formula; space group; system; functional; remark; result
clean Ni(111) single-crystal surface; -; ordered monolayer of the carboxylic acid C11H5F17O2 (R-COOH → RCOO* + ½ H2, R = 1H,1H,2H,2H-perfluorodecyl), molecular coverage 2.75 nm⁻², 1 per periodic cell; rev-vdW-DF2; "this kind of calculation missed its lab check; such changes were mostly too negative"; change in work function after coating (Δφ) 0.34 eV
Re ad-cluster of 6 atoms on Co(0001); -; -; RPBE; "the same calculation in r2SCAN+rVV10 missed its lab check; reactions weren't searched for, so a lower one may exist"; energy difference E(surface bonds broken) − E(lowest intact form) -0.05 eV
HZO (HfZrO4); Pc; (Y_Hf–W_Hf) defect complex, chemically ordered alloy, most stable configuration at every charge state; HSE06; not checked against measurements; "lowest of the three principal elastic dipole components, charge +1, Fermi level pinned to the VBM (positive = lattice dilation) -1.1 eV; intermediate principal double-force moment of the defect (elastic dipole, positive = expansive), charge +1, Fermi level at the top of the valence band 3.7 eV; largest principal value of the elastic dipole tensor in charge state +1 with the Fermi level at the VBM (positive for lattice expansion) 6.9 eV"
ZrCp(NMe2)3 adsorbed on amorphous Al2O3 with 7.2 F per nm²; -; coverage 0.45 × 10¹⁴ cm⁻², molecular state; rev-vdW-DF2//r²SCAN+rVV10; "not checked against measurements; one small patch, and a learned potential made the glass; the surface is metastable, as it has a lower form; a bond of the surface opens"; energy of adsorption, negative when adsorption is favorable -2.17 eV
beta-gallium(III) oxide; C2/m; point defect P_O, O sublattice position coordinated by 3 Ga atoms, mean separation 1.91 Å, total spin magnetization 0 μB (charge state +3), 1 μB (charge state +2), metastable state of the +3 defect; HISS; "it has rearranged away from the named sites; one charge is never the lowest (negative U); from an extrapolated curve; such values missed their lab check"; structural relaxation energy of the q = +2 state from the atomic positions of the q = +3 state 2.28 eV
cassiterite (tin dioxide); -; point defect Mn_Sn, 1×10^20 uncharged defects per cm³, each with 3 unpaired electrons, mean over directions; PBEsol (partly with r²SCAN force constants) + T-matrix and Boltzmann transport; "the same calculation in r2SCAN missed its lab check; leaves out scattering by the defect's spin or reorientation"; "phonon thermal conductivity at 200 K 51.9 W/m·K; phonon thermal conductivity at 400 K 24.3 W/m·K; phonon thermal conductivity at 600 K 15.7 W/m·K"
amorphous 3:1:2 indium-gallium-zinc oxide; -; "O atom (bonded to 2 In and 2 Ga; 3.92 Å from the defect) at an O vacancy holding two H (charge +2; as one H on metal and a hydroxyl; the missing O was bonded to 4 In; nearest metals In at 2.1 Å, In at 2.3 Å, In at 2.3 Å, In at 2.6 Å and Ga at 3.5 Å)"; HSE06 on r²SCAN geometries; "such values missed their lab check; a learned potential made the glass"; electric quadrupole coupling constant C_Q of the O-17 nucleus -2.53 MHz
silicon (Si); Fd-3m; interstitial Ar at the perfect 60° dislocation, Burgers vector 1/2⟨110⟩, line along ⟨110⟩, glide plane (111), core structure: glide set, with a 5/7 ring and its core atoms paired along the line, one defect per 15.4 Å of line; r²SCAN; not checked against measurements; "ε(+1/0) − E_VBM in the bulk 0.21 eV; ε(0/-1) − E_VBM in the bulk 0.75 eV"
amorphous In-Ga oxide (In:Ga = 1:5); -; "O atom (neighbours Ga at 1.87 Å (which has 4 O), Ga at 1.93 Å (4 O), Ga at 2.01 Å (4 O); 1.69 Å from the defect) at an O vacancy (charge +2; the missing O was bonded to 3 Ga; nearest metals Ga at 1.7 Å, Ga at 2.1 Å, Ga at 2.2 Å, Ga at 2.4 Å and Ga at 3.2 Å), 1 eV broadening, energy scale calibrated to ZnO's measured peak"; r²SCAN with half a core hole; "such values missed their lab check; a learned potential made the glass"; "photon energy at which the O K-edge absorption cross section first reaches 0.25 Mb 532.92 eV; spectral centroid Ec of the oxygen K-edge absorption in the range 528 to 548 eV 538.81 eV; photon energy of the 1st of 3 absorption maxima at the oxygen K edge 534.9 eV; O K-edge NEXAFS peak energy (2nd peak out of 3) 537.7 eV; energy of the 3rd of 3 absorption maxima at the oxygen K edge 542.0 eV"
Si-Ge bond oxidation in an aqueous medium with H2SO5 as the oxidizing agent (SiGe represented by a Si(GeH3)3-GeH3 cluster); -; 3 additional explicit water molecules, 1 M preassociated etchant, single-step oxidation; ωB97M-V/C-PCM//B3LYP-D4; "this method missed its lab check; probably too high, as this functional overestimates saddles with a long O-O bond"; TS free energy vs. isolated reactants (Si-O and Ge-O made, Si-Ge and O-O broken, with 2 H transfers) at 25 °C 152.6 kJ/mol
polar orthorhombic hafnia; Pca2_1; (Ta_Hf–La_Hf) defect complex, charge -1, spin 1/2, about C1 symmetry, nucleus: Hf with 7 O at 2.03 to 2.27 Å, 3.43 Å from the atom with the most spin; PBEsol on HSE06 geometries; "hardly checked against measurements for such a metal; the electron may be partly the host's own; the isotropic part lacks core polarization"; "isotropic hyperfine coupling constant of ¹⁷⁷Hf 7.28 MHz; ¹⁷⁷Hf dipolar HFC A_dip (A∥ = A_iso + 2A_dip) 0.22 MHz"
the gas-phase ion-pair formation e⁻ + SbCl3(NMe3) → SbCl2(NMe3)⁺ + Cl⁻ + e⁻; -; -; B2GP-PLYP-D3(BJ)//ωB97X-D3(BJ); not checked against measurements; reaction threshold energy from thermochemistry at 0 K 5.89 eV
substitutional Co on Si sites at the (112)[1-10] symmetric tilt grain boundary of C11b-WSi2; -; 1 solute atom per 0.82 nm²; RPBE; not checked against measurements; solute-induced change in the work of separation per solute atom in the Rice-Wang model, lowest-energy site on either fracture surface (negative = embrittling) 0.64 eV
As-site vacancy near the interface of Al2O3 atop As-terminated In0.5Ga0.5As(001); -; 6.8 Å into the In0.5Ga0.5As from interface 1, the upper As-terminated (001) face of In0.5Ga0.5As against Al2O3, site bonded to 2 Ga + 2 In; HISS; "one site in one model; shallow levels aren't counted"; defect charge q stable over the whole In0.5Ga0.5As bandgap 1 e
gas-phase dissociative ionization e⁻ + ZnCl2(SMe2) → ZnCl2⁺ + Me2S + 2 e⁻; -; -; CCSD(T)//ωB97X-D3(BJ); not checked against measurements; reaction threshold energy from thermochemistry at 0 K 12.52 eV
amorphous 3:1:1 indium-gallium-zinc oxide; -; O atom (neighbours In at 2.09 Å (which has 6 O), In at 2.12 Å (6 O), In at 2.15 Å (6 O)), defect-free, melt-quenched sample 5, broadened by 1 eV, energy scale aligned to the experimental peak of ZnO; r²SCAN with a full core hole; "such values missed their lab check; a learned potential made the glass"; "photon energy at which the O K-edge absorption cross section first reaches 0.25 Mb 531.34 eV; spectral centroid Ec of the oxygen K-edge absorption in the range 528 to 548 eV 538.24 eV; photon energy of the 1st of 2 absorption maxima at the oxygen K edge 533.0 eV; O K-edge NEXAFS peak energy (2nd peak out of 2) 538.7 eV"
GaAs; F-43m; P on Ga's site at the As core of the 30° Shockley partial, Burgers vector 1/6⟨112⟩, line along ⟨110⟩, glide plane (111), core structure: glide set, with its core atoms paired along the line, one defect per 16.0 Å of line; HSE06 on r²SCAN geometries; the same calculation in r2SCAN missed its lab check in Si; "binding energy to the dislocation (positive = attractive) for a mid-gap Fermi level, charge state 0 at the core and +2 in the bulk 0.82 eV; Eb to the dislocation (q = +2, Eb > 0 attractive) 0.11 eV; Eb to the dislocation (q = 0, Eb > 0 attractive) 1.08 eV"
gaseous MoO2Cl(NMe2); -; name: chloro(dimethylamido)dioxomolybdenum; G0W0@ωB97X-D3(BJ)//ωB97X-D3(BJ); not checked against measurements; "electron binding energy of occupied level 13, numbered downward from the highest with degenerate levels taken together 16.6 eV; electron binding energy of occupied level 14, numbered downward from the highest with degenerate levels taken together 17.0 eV; electron binding energy of occupied level 15, numbered downward from the highest with degenerate levels taken together 21.2 eV; electron binding energy of occupied level 16, numbered downward from the highest with degenerate levels taken together 24.0 eV; electron binding energy of occupied level 17, numbered downward from the highest with degenerate levels taken together 24.4 eV; electron binding energy of occupied level 18, numbered downward from the highest with degenerate levels taken together 27.9 eV"
a-Ga-Zn-O (cation ratio Ga:Zn = 5:1); -; "O atom (bonded to 2 Ga and 1 Zn; 2.35 Å from the defect) at interstitial H (charge -1; as H on metal; nearest metals Ga at 1.6 Å, Ga at 2.6 Å, Ga at 2.7 Å, Ga at 2.8 Å and Zn at 2.9 Å)"; r²SCAN; "such values missed their lab check; a learned potential made the glass; usually not the lowest form at this charge"; "electric quadrupole coupling constant C_Q of the O-17 nucleus 5.05 MHz; asymmetry parameter η of the electric field gradient tensor 0.70"
gaseous In(OH)(Me-amd)2⁻; -; doublet, rearranged, anion of: bis(N,N'-dimethylacetamidinato)(hydroxo)indium; ωB97X-D3(BJ); -; "In–O distance 2.102 Å; shortest indium–nitrogen distance 2.165 Å"
antipolar orthorhombic (Pbca) HfO2 with La on 6.25% of the cation sites and compensating vacancies on 1.56% of the O sites; -; clamped to the polar phase's (111) plane at +1% biaxial strain, in its own lowest orientation, one quasi-random Hf30La2O63 cell; HSE06 on r²SCAN+rVV10 geometries; not checked against measurements; relative energy (polar Pca2_1 film = 0) -5.7 meV per formula unit
O_i near the o-HfO2(100)/a-SiO2 interface; -; 4.8 Å into the amorphous SiO2 from interface 1, bonded to 2 Si at charge 0, bonded to 2 Si at charge -2, Fermi level at the VBM of orthorhombic HfO2, against O2 molecules; HSE06; "one site in one model; the defect moves or rebonds away from this site; its depth differs with its charge; not checked against measurements"; "formation energy for a defect charge of -1 5.08 eV; formation energy for a defect charge of -2 7.62 eV"
aqueous-phase Si–O bond scission in the SiO2 cluster model Si(OSiH3)2(OH)-OH by HF in the presence of HCl; -; associative mechanism, 3 additional explicit waters, preformed etchant complex at 1 mol/L; PBE0-D3(BJ)/SMD//B3LYP-D4; this method missed its lab check; "Gibbs free energy of association of the separated reactants into the reactant complex at 25 °C 15.8 kJ/mol; relative Gibbs free energy of TS1 (Si-F bond forming and 3 H transfers, 25 °C, separated reactants set to zero) 63.9 kJ/mol; Gibbs free energy of the intermediate (adduct) relative to the separated reactants at 25 °C 26.8 kJ/mol; Gibbs energy at 25 °C of the second transition state, where the silicon–oxygen bond breaks, referenced to infinitely separated reactants 38.3 kJ/mol; Gibbs energy ΔG of the post-reactive complex relative to the reactants at infinite separation (25 °C) -5.9 kJ/mol"
germanium-I; -; (V_Ge–P_Ge) defect complex, at the measured lattice, charge 0, spin 1/2, about Cs symmetry, nucleus: Ge with 3 Ge at 2.46 to 2.48 Å, with the most spin; HSE06; "probably depends on the cell's size; sensitive to the k-mesh"; "spin-up minus spin-down electron count in the atom's Voronoi cell 0.336 electrons; s-projected spin magnetization within the atom's PAW sphere 0.050 electrons; p contribution to the site's PAW-sphere spin magnetisation 0.148 electrons; d contribution to the site's PAW-sphere spin magnetisation -0.001 electrons"
paratellurite (tellurium dioxide); -; point defect Be_Te; r²SCAN; this charge state isn't settled; "d_min(Be–O), q = +2 1.56 Å; displacement of Be from the lattice site in charge state +2 1.36 Å; d_min(Be–O), q = +1 1.58 Å; displacement of Be from the lattice site in charge state +1 1.10 Å; d_min(Be–O), q = -2 1.51 Å; displacement of Be from the lattice site in charge state -2 1.12 Å"
vacancy-compensated Sc-doped Hf0.25Zr0.75O2 in the antipolar Pbca structure, 12.5% Sc on cation sites, 3.12% V_O on O sites; -; fully relaxed Zr21Hf7Sc4O62 supercell, one special quasi-random structure; r²SCAN+rVV10; -; "average Bader charge of Sc 2.12 e; average Bader charge of Zr 2.68 e; average Bader charge of Hf 2.72 e; average Bader charge of O -1.35 e"
Ga7AlAs8; F-43m; point defect Na_i, ordered phase of the alloy; DD-RSH-CAM + a hydrogenic model with r²SCAN's band mass; "a lower state may be missing; spin-orbit coupling matters here, and is left out; this method missed its lab check"; "(1+/0) donor level above the valence band 1.71 eV; (1+/0) donor level below the conduction band 0.00 eV"
Ti(C6H6)2 adsorbed on Si-terminated C54-TiSi2(111) precovered with 7.7 CH3 per nm²; -; 1.82 nm² cell; r²SCAN+rVV10//rev-vdW-DF2; "the same calculation in rev-vdW-DF2 missed its lab check on clean surfaces; the surface itself rearranges"; Ead (negative = bound) -0.60 eV
amorphous 1:3:2 indium-gallium-zinc oxide; -; "Zn atom (bonded to 4 O; 3.07 Å from the defect) at an O vacancy (charge +2; the missing O was bonded to 1 In, 2 Ga and 1 Zn; nearest metals In at 2.1 Å, Zn at 2.3 Å, Ga at 2.4 Å, Ga at 2.4 Å and In at 2.8 Å)"; LAK on r²SCAN geometries; "such values missed their lab check; a learned potential made the glass"; ⁶⁷Zn NQCC (C_Q) 19.5 MHz
uncovered (111) face of aluminum; -; O atom (bonded to 3 Al of the surface) of reacted NO (split into N (on Al) and O (on Al)), surface coverage 0.91 nm⁻²; r²SCAN ΔSCF on r²SCAN+rVV10 geometries; "its lab check passed, but had no case like this; other products may be lower"; BE(O 1s) relative to the Fermi edge with single-line experimental calibration 530.95 eV
Pt2Al3; P-3m1; isolated 2.99 nm thick (10-10) slab, 25 atomic planes, both outermost planes Al, [0001] transport at 300 K; RPBE on rescaled r²SCAN geometries; not checked against measurements; "width-normalised ballistic conductance for a chemical potential shift of -0.2 eV 12.0 G₀/nm; width-normalised ballistic conductance for a chemical potential shift of -0.1 eV 10.8 G₀/nm; width-normalised ballistic conductance for a chemical potential shift of +0.1 eV 9.60 G₀/nm; width-normalised ballistic conductance for a chemical potential shift of +0.2 eV 9.39 G₀/nm"
6-layer MoS2 with AbA BcB AbA BcB CaC BcB stacking; -; bottom-up stacking notation, uppercase anions; r²SCAN+rVV10; -; "separation of the closest atomic planes of layers 1 and 2 (numbered bottom to top) 3.103 Å; separation of the closest atomic planes of layers 2 and 3 (numbered bottom to top) 3.094 Å; separation of the closest atomic planes of layers 3 and 4 (numbered bottom to top) 3.093 Å; separation of the closest atomic planes of layers 4 and 5 (numbered bottom to top) 3.094 Å; separation of the closest atomic planes of layers 5 and 6 (numbered bottom to top) 3.104 Å"